At the r2SCAN+rVV10 level, a 4-atom Mg cluster on bare GaAs(110) (lowest heaped or upright form) (remark: the heaped form may be barely stable, or a saddle) shows a shortest Mg-Mg distance in the cluster of 2.80 Å, a shortest distance to a surface Ga atom of 2.58 Å, a net Hirshfeld spin moment of the cluster of 0.0 μB and an energy to detach the cluster from the support with its shape held frozen (positive if bound) of 3.89 eV.